{"compound": "rutile TiO₂", "system": "oxygen vacancy, charge 0, spin 1, about C1 symmetry, nucleus: O with 3 Ti at 1.87 to 2.03 Å, 2.03 Å from the atom with the most spin, the lower in isotropic coupling's size of 2 such", "method": "HSE06", "isotropic part of the ¹⁷O hyperfine tensor [MHz]": 2.85, "anisotropic ¹⁷O hyperfine coupling constant b (A∥ = a + 2b) [MHz]": -1.28, "spin-up minus spin-down electron count in the atom's Voronoi cell [electrons]": 0.014, "PAW-sphere s spin population of the atom [electrons]": -0.001, "p-orbital spin population in the atom's PAW sphere [electrons]": -0.007}